Calculated properties

When the reaction Mg-O-H* + ZnEt2 → Mg-O-ZnEt* + C2H6 (next cycle's ligand exchange; following O-H* + MgCp2 → O-Mg(C5H5)* + CpH and then O-Mg(C5H5)* + H2O → O-Mg(OH)* + CpH; the grafted Mg is bonded to two O and one OH of the surface) on α-cristobalite SiO2(101) with 4.9 single silanols per nm² (1.63 nm² cell) is calculated with transition-state theory on rev-vdW-DF2//r2SCAN+rVV10 (remark: r2SCAN+rVV10 missed its lab check on barriers; other bonds change too; the starting surface has a lower form), the log10 of the rate of crossing the barrier in s⁻¹ (from the gas at 1 Torr, per free site, 400 °C) is 4.1, the log10 of the rate constant of crossing the barrier in s⁻¹ (from the adsorbed state, 100 °C) is 11.1, the log10 of the rate constant of crossing the barrier in s⁻¹ (from the adsorbed state, 200 °C) is 11.4, the log10 of the rate constant of crossing the barrier in s⁻¹ (from the adsorbed state, 300 °C) is 11.6 and the log10 of the rate constant of crossing the barrier in s⁻¹ (from the adsorbed state, 400 °C) is 11.8.